First-principles data

Crystal	Space group	System	Functional	Remark	Result
TiSi2	Fddd	C54 cell with b < a < c, [001] tension with full relaxation of lateral and shear stresses	r2SCAN	-	interatomic distance of the most elongated Ti-Si neighbor pair at 0% strain in tension 2.545 angstrom; interatomic distance of the most elongated Ti-Si neighbor pair at 1% strain in tension 2.562 angstrom; interatomic distance of the most elongated Ti-Si neighbor pair at 2.5% strain in tension 2.589 angstrom; interatomic distance of the most elongated Ti-Si neighbor pair at 5% strain in tension 2.634 angstrom; interatomic distance of the most elongated Ti-Si neighbor pair at 7.5% strain in tension 2.679 angstrom
gas-phase dissociative ionization e⁻ + MgMe(OH) → Mg(OH) + CH3⁺ + 2 e⁻	-	-	B2GP-PLYP-D3(BJ)//ωB97X-D3(BJ)	not checked against measurements	0 K thermochemical limit for the reaction 12.42 eV
gas-phase dissociative electron attachment e⁻ + Ir(EtCp)(CO)2 → Ir(CO)2⁻ + EtCp	-	-	r2SCAN-D4//ωB97X-D3(BJ)	not checked against measurements	0 K thermochemical limit for the reaction 1.82 eV
TaAs	I41md	unsupported Ø 1.01 nm nanowire with [100] axial orientation, made, 16 atoms/cell, cell formula Ta8As8, 300 K, I ∥ wire axis	PBEsol on rescaled r2SCAN geometries	not checked against measurements; partly reconstructed from the ideal cut	ballistic conductance 3.02 G₀; Sharvin conductance per unit cross section G_Sh/A 0.293 ×10¹⁵ S/m²; conductance per unit cross section relative to bulk in the ballistic limit 7.23; bulk-normalized conductivity (CRTA, same τ as bulk) 3.00